Calculated properties

compound & symmetry & system & functional & remark & result \\
\hline
TiSi2 & Cmcm & Pt migration by the interstitial mechanism, axes a < c < b & r²SCAN & - & magnetic moment of Pt (at the transition state) 0 μB; relaxation volume (at the transition state) 26.9 Å³; shortest Pt-Si distance (at the transition state) 2.22 Å; shortest Pt-Ti distance (at the transition state) 2.64 Å \\
gaseous Zr(NHMe)(NMe2)3 & - & name: tris(dimethylamido)(methylamido)zirconium & binary-encounter-Bethe (BEB) theory on Hartree-Fock orbitals with an ωB97M-V threshold & not checked against measurements & peak total electron-impact ionization cross section 32.9 Å²; electron energy at the peak of the ionization cross section 76 eV \\
alpha-Al$_{2}$O$_{3}$ & - & yttrium–carbon complex (Y$_\text{Al}$–C$_\text{Al}$), charge 0, spin 1/2, about C1 symmetry, nucleus: O with 4 Al at 1.85 to 1.98 Å, 2.5 Å from the atom with the most spin & HSE & - & net p spin on the atom (in its PAW sphere) 0.016 electrons \\
near-interface V_O at the cation-terminated In$_{0.5}$Ga$_{0.5}$As(001)/Al$_{2}$O$_{3}$ interface & - & 1.0 Å into the amorphous Al2O3 from interface 1, the upper cation-terminated (001) face of In0.5Ga0.5As against Al2O3, total charge +2, reaction: H in the O vacancy + H on a nearby anion → the vacancy + H2 & r2SCAN + transition-state theory with a kT/h prefactor & one path at one site in one model; not checked against measurements & log10 of the zero-point-corrected forward rate per second (at 125 °C) 6.7; log10 of the zero-point-corrected forward rate per second (at 400 °C) 9.5; log10 of the zero-point-corrected reverse rate per second (at 125 °C) 9.2; log10 of the zero-point-corrected reverse rate per second (at 400 °C) 10.9 \\
Al$_{3}$Ir & P6$_{3}$/mmc, no. 194 & unsupported (11$\bar{2}$0) film with a thickness of 0.85 nm, made, at 300 K, for charge transport in the [1$\bar{1}$00] direction in a slab of 4 atomic planes & PBEsol + non-self-consistent spin-orbit coupling on rescaled r2SCAN geometries & not checked against measurements & ballistic conductance per width (Fermi level shifted by -0.2 eV) 4.15 G₀/nm; ballistic conductance per width (Fermi level shifted by -0.1 eV) 5.06 G₀/nm; ballistic conductance per width (Fermi level shifted by +0.1 eV) 4.50 G₀/nm; ballistic conductance per width (Fermi level shifted by +0.2 eV) 4.70 G₀/nm \\
α-quartz SiO2 & P3221 & interstitial B, net spin 0 μB at charge -1 and 1 μB at charge -2, in a metastable form at charge -2 & DD-r2SCAN + one-dimensional multiphonon theory with HSE06 coupling & the repulsion is overstated; such values missed their lab check badly, and real capture can be far faster & direct multiphonon capture cross-section at 300 K (electron capture at charge -1) 1.3e-20 cm² \\
gas-phase ligand exchange MoHCp(CO)3 + SiH2Cl2 → MoCpCl(CO)3 + SiH3Cl & - & - & transition-state theory with Eckart tunneling on r2SCAN-D4//ωB97X-D3(BJ) & not checked against measurements; part of the path wasn't followed, so the barrier may be higher & log10 of the rate constant in cm³ molecule⁻¹ s⁻¹ (100 °C, high-pressure limit) -37.8; log10 of the rate constant in cm³ molecule⁻¹ s⁻¹ (200 °C, high-pressure limit) -33.0; log10 of the rate constant in cm³ molecule⁻¹ s⁻¹ (300 °C, high-pressure limit) -29.8; log10 of the rate constant in cm³ molecule⁻¹ s⁻¹ (400 °C, high-pressure limit) -27.6 \\
β-Si3N4 & P63/m & Ge on Si's site next to Hf on Si's site, in its lowest form at each charge & HSE & the pair may not be bound; its two charges lie on unlike sites or axes; not checked against measurements & transition level above valence band (0/-2) 4.38 eV; pressure coefficient of the transition level's height above the valence band (0/-2) 1 meV/GPa; pressure coefficient of the transition level's depth below the conduction band (0/-2) 13 meV/GPa \\
In-Ga-Zn oxide (amorphous, 2:1:1 metal atomic ratio) & - & Ga atom (bonded to 5 O at 1.85 to 1.98 Å), pristine structure from quench run 8 & HSE06 on r2SCAN geometries & such values missed their lab check; a learned potential made the glass & quadrupole coupling C_Q of ⁷¹Ga 9.3 MHz \\
alpha-GeSe & Pnma & Ce on Ge's site, with the pure elements as reservoirs & r2SCAN+rVV10 with HSE06 band edges & not converged with the cell's size; not checked against measurements & formation energy with Fermi level in mid gap -4.02 eV; most stable charge with Fermi level in mid gap 1 e \\
product complex of the gas-phase ligand exchange MoCp2Cl2 + BH3 → MoHCp2Cl + BH2Cl & - & spin-zero state & r2SCAN-D4//ωB97X-D3(BJ) & not checked against measurements & enthalpy at 298 K relative to the separated reactants -117.9 kJ/mol \\
amorphous In-Ga-Zn oxide (In:Ga:Zn = 1:1:2) & - & O atom (bonded to 1 In, 1 Ga and 2 Zn; 3.35 Å from the defect) at an O vacancy (charge +2; the missing O was bonded to 1 Ga and 3 Zn; nearest metals Zn at 2.2 Å, Zn at 2.3 Å, Zn at 2.3 Å, Ga at 2.7 Å and Zn at 3.2 Å) & LAK on r2SCAN geometries & such values missed their lab check; a learned potential made the glass & quadrupole coupling C_Q of ¹⁷O 2.56 MHz \\